Calculated properties

Compound  Space group  System  Theory  Remark  Result  expt.
SnPb2SiAs4  I-4, #82  -  HISS  -  effective mass of electrons 0.31 m_0  -
Li2Cd2PBi  R3m, #160  -  TPSS  doubtful: it includes the strain energy of another functional's geometry  formation energy -0.30 eV per atom  -
Sr2AlTaO6 (strontium aluminum tantalum oxide)  R-3, #148  keeping the Ca2AlTaO6 lattice  GGA-PBEsol  -  mean NN distance 2.015 Å; mean Sr-site bond distance (CN = 3) 2.568 Å  -
CrNi5 intermetallic  P4/mmm, #123  -  r2SCAN+rVV10  -  magnetic moment per atom 0.61 Bohr magnetons per atom  -
LiTaOsPb intermetallic  F-43m, #216  -  GGA-PBEsol  without LO-TO splitting  ω_max(Γ) 385 cm⁻¹  -
rhombohedral NbLiO3  R3c, #161  +1% equibiaxial strain in (11-20), other strain components zero  evGW@r2SCAN  -  calculated energy band gap 5.98 eV  unstrained NbLiO3 (R3c): band gap = 4.0 eV (approximate value)
CaMg3P2N6  P1  -  PET-OMat-S (machine-learned potential)  without LO-TO splitting  ω_max(Γ) 983 cm⁻¹  -
CaMgAgLa  F-43m  -  SOGGA  -  formation energy -0.12 eV per atom  -